Calculated properties

Al5GaP6 (P31m) by GFN1-xTB (tight binding) → excess enthalpy over a mechanical mixture of P63mc GaP and P63mc AlP -26.65 meV/atom